DFT results

1. monoclinic HfO2 in P21/c, C on O's site next to Sn on Hf's site, on the O site with 3 Hf neighbours at a mean 2.08 Å, net spin 1 μB at charge +1 and 2 μB at charge 0: DD-r2SCAN (remark: one charge is never the lowest (negative U); the spin is unsure; such values missed their lab check) lattice relaxation energy in charge state +1, starting from the relaxed structure of charge state 0 2.38 eV
2. H2O(a) → OH(a) + H(a) on Ru(0001) precovered with 1.3 2,3-dimethylbutadiene/nm², 1.59 nm² cell, dmbd: 2,3-dimethylbutadiene: r2SCAN+rVV10//rev-vdW-DF2 (remark: the same calculation in rev-vdW-DF2 missed its lab check on clean surfaces' barriers; the clean surface's cell may differ in width) coverage-induced shift of the transition-state energy from its clean-surface value, both relative to the gas phase -0.08 eV